Formula & Space group & Method & Formation energy [eV per atom] \\
\hline
hcp Fe & - & r2SCAN meta-GGA & 0.2 \\
Hf4CoC2 & Cmcm & r2SCAN meta-GGA & -0.7 \\
CuRuO3 & #1 & r2SCAN meta-GGA & -1.0 \\
Al2MoTe4 & #2 & r²SCAN+rVV10 & -0.4 \\
Zn2Nb2Te5 & Cm & r²SCAN+rVV10 & -0.4 \\
Ta2MoC2 & #123 & r2SCAN meta-GGA & -0.6 \\
LiNi2B2 & #127 & DFT (PBEsol) & -0.3 \\
Ru2VO6 & Pc & r²SCAN+U & -1.7 \\
ZnGeC & #147 & r2SCAN meta-GGA & 0.1 \\
NiGa3O3 & P1 & r2SCAN meta-GGA & -1.6 \\
BaIn2Se4 & #62 & r2SCAN meta-GGA & -1.2 \\
YScAl2O3N2 & #63 & r2SCAN meta-GGA & -2.7 \\